layered hexagonal phase of AlN containing calcium at 8.33% and titanium at 8.33% of the cation sites, constrained to stay flat, film constrained in plane to the (0001) net of the wurtzite phase, equibiaxial strain -3%, alloy modeled by one Al<sub>40</sub>Ca<sub>4</sub>Ti<sub>4</sub>N<sub>48</sub> SQS / HSE06 on r²SCAN+rVV10 geometries (remark: not checked against measurements) / valence band maximum relative to that of the wurtzite film, aligned at the anions 0.68 eV / energy of the lowest unoccupied state measured from the wurtzite film's, with the anions as the common reference 0.28 eV